Within GGA-PBEsol, Co3 Fe1 Mn1 Ni3 (P4mm) ([001] axis strained uniaxially by +3%) is found to have a net magnetic moment of 1.34 μB/atom.

Within LDA+U, vanadium dioxide(R) (in the ferromagnetic phase) is found to have a net magnetic moment of 0.33 μB/atom.

Within GGA-PBEsol, Al1 Fe3 O6 (R3) is found to have a net magnetic moment of 0.50 μB/atom.

Co4 Fe1 Ni3 (P3m1) (shear strain of +1.8% between the [11-20] and [1-100] directions) was studied in TPSS, where its net magnetic moment equals 1.37 μB/atom.

Ag1 Fe1 (R-3m) (under biaxial strain of +0.8% in the (10-10) plane) was studied in GGA-PBE, where its net magnetic moment equals 1.42 μB/atom.

K6MnTe4 (P63mc) (spins alternating (0001) planes) was studied in SCAN, where its net magnetic moment equals 0.00 μB/atom.

A 2D sheet of Cr1 Ge2 Te6 W1 was studied in GGA-PBEsol, where its net magnetic moment equals 0.27 μB/atom.

Within HSE03, Cl2 Cu1 H4 O2 (C2/m) (remark: not the ground state) is found to have a net magnetic moment of 0.11 μB/atom.